AgCu4Al3 (Pmma), Cd substituting for Ag, 1 in 4 | r2SCAN | energy of substitution 0.3 eV
Bi2S3 (P-1, no. 2), titanium replacing bismuth (Ti_Bi) (site 2 of 3), substituted fraction x = 1/12 | RS-DDH | computed HOMO-LUMO energy gap ΔE_HL 0.814 eV | total magnetization of the cell 0.999 Bohr magnetons | largest atomic spin magnetic moment 0.861 Bohr magnetons
VWGeSi3 (Amm2) | r2SCAN | electronic density of states near the Fermi level (within about 0.4 eV) 0.314 states/eV per atom
SnPb5S6 (C2/m, no. 12), neutral sulfur-on-lead antisite (S_Pb) (site 1 of 3), 36-atom simulation cell, with respect to the elemental phases | MACE-MPA-0 (machine-learned potential) | E_form 1.8 eV
CdHgZn2Se4 (P1), Ga substituting for Zn (site 2 of 2), 1 in 8 | MACE-MPA-0 (machine-learned potential) | energy of substitution 0.6 eV
Al2Cu4Rh4Nb3Ti3 (Fmm2, no. 42) | PET-OMAD-S (machine-learned potential) | formation energy from the elements -0.3 eV/atom
WNb2ZrN4 (P3m1, no. 156), (11-20) facet, 7.4 Å thick film | HSE06 | electronic density of states near the Fermi level (within about 0.2 eV) 0.233 states/eV per atom
Al3NiTa2 (P63/mmc, no. 194) | PET-OMat-S (machine-learned potential) | lowest zone-centre optic mode frequency (negative when imaginary) 101.2 cm^-1
Al2CuNi3 (P4/mmm, no. 123) | HSE06 (remark: doubtful: the average over energy may be far from the value at the Fermi level itself, and can even change the other way) | electronic density of states near the Fermi level (within about 0.4 eV) 0.307 states/eV per atom
Ba2Sr2P2O (I4/mmm) | r2SCAN | elastic tensor component C33 93.24 GPa | elastic tensor component C44 23.33 GPa | Poisson's ratio from the Hill-averaged bulk and shear moduli 0.241 | polycrystalline P-wave velocity 4.590 km s⁻¹ | polycrystalline shear wave velocity 2.683 km s⁻¹ | Debye temperature from elastic wave velocities 289.7 K
CoAgK2H6 (P-3m1, no. 164), neutral vacant potassium site (Va_K), 30-atom simulation cell, with respect to the elemental phases | LDA (remark: doubtful: it includes the strain energy of another functional's geometry) | E_form 3.2 eV
NiHf2P (P-1, no. 2), selenium replacing phosphorus (Se_P), substituted fraction x = 1/8 | PET-OMat-S (machine-learned potential) | energy of substitution 1.0 eV